First-principles data

Crystal; Space group; Theory; Remark; Result
Fm-3m KI(100) on Pm-3m CsPbF3(100); -; r2SCAN+rVV10 with HSE06 band edges; -; "valence band offset (film relative to the substrate) -0.547 eV; conduction band offset (film relative to the substrate) 1.40 eV"
NaCl (110) (Fm-3m) on top of SiO2 (100) (P4_12_12), fit 2; -; r2SCAN+rVV10; -; shortest interatomic distance across the interface 2.04 Å
tetragonal LaIrSiO; P4/nmm; DFT-r2SCAN; -; volume per atom 18.1 Å³ per atom
K3Bi (10-10) (P6_3/mmc) grown on Cu2HgSiTe4 (103) (I-42m); -; r2SCAN+rVV10 with HSE06 band edges; -; "valence band offset (film relative to the substrate) 0.780 eV; conduction band offset (film relative to the substrate) 0.256 eV"
MgH2 (101) (P4_2/mnm) on top of MgO2H2 (0001) (P-3m1); -; r2SCAN+rVV10; -; "separation work 0.285 J m⁻²; shortest interatomic distance across the interface 1.66 Å; interface dipole Δ 0.613 eV"
KBr (110) (Fm-3m) grown on SnSe (100) (Pnma), fit 2; -; r2SCAN+rVV10 with HSE06 band edges; -; "valence band offset (film relative to the substrate) -2.22 eV; conduction band offset (film relative to the substrate) 2.32 eV"
InxGa1−xAs (x = 0.4375)–AlAs heterointerface, strained to In0.375Al0.625As (001); -; HSE06+SOC; -; "conduction band offset (second layer relative to the first layer) 0.547 eV; valence band offset (first layer relative to the second layer) 0.472 eV; computed band gap of the first layer 0.719 eV; computed band gap of the second layer 1.74 eV"
Co2AlSi2 (11-20) (P-3m1) on top of MgO (100) (Fm-3m), fit 2; -; r2SCAN+rVV10; this method failed a lab check: work of separation; separation work 0.686 J m⁻²
a-ZrO2 covered by Ca3Ir; -; r2SCAN with HSE06 band edges; "a learned potential made the glass; doubtful"; ΦBp 4.33 eV
cubic Sc3MgN(1 1 0); Pm-3m; DFT-r2SCAN; -; γ_surf 1.83 J m⁻²
NaCl (110) (Fm-3m) grown on CaTiO3 (001) (Pnma), fit 2; -; r2SCAN+rVV10 with HSE06 band edges; -; "valence band offset (film relative to the substrate) -1.53 eV; conduction band offset (film relative to the substrate) 1.23 eV"
Ti2Be; I4/mcm; DFT-r2SCAN; -; volume per atom 14.0 Å³ per atom
Mo (110) (Im-3m)/Al2O3 (0001) (R-3c), fit 3; -; r2SCAN+rVV10 with HSE06 band edges; this method failed a lab check: a barrier's change between two metals on one substrate; "ΦBn 4.49 eV; ΦBp 3.70 eV"
trigonal In2TeO6; P321; DFT-r2SCAN; -; "density 6.76 g cm⁻³; E_compound − E_competing phases -96 meV per atom; cohesive energy of the solid 4.26 eV/atom"
SrGeO3–AgTaO3 heterointerface, strained to SrTiO3 (001); -; a dielectric-dependent hybrid+SOC; this method failed a lab check: barrier for electrons; conduction band offset (second layer relative to the first layer) 1.49 eV
Bi (01-12) (R-3m)/BaSe (100) (Fm-3m); -; r2SCAN+rVV10 with HSE06 band edges; this method failed a lab check: a barrier's change between two metals on one substrate; "ΦBn 1.48 eV; ΦBp 1.19 eV"